PBEsol gives Ca3Gd4O9 (R3) a largest local spin magnetic moment μ_spin of 6.838 μ_B. PBEsol predicts that a Sb_S center (site 1 of 2) in UScS3 (Cmcm) (Sb doping level: 8.33%) has an a of 3.676 Å, a length of lattice vector b of 12.09 Å, a lattice parameter c of 9.133 Å, a mean dopant-site bond length (CN = 4) of 2.891 Å and a relative change in volume per atom of 3.280 %. HSE06 predicts that Si substituting for Sb in K2TlSbCl6 (R3) (1 in 4) has a calculated max. energy gap near E_F of 1.398 eV and a calculated HOMO-LUMO gap of 0.000 eV. HSE06 predicts that a V_In (q = 0) center (next to 1 Ga, 4 In and 7 Mg) in ordered Mg2In2.5Ga0.5 (P-1) (vs. pure elements, 30 atoms/cell) (remark: doubtful: it includes the strain energy of another functional's geometry) has a formation enthalpy of 0.6 eV.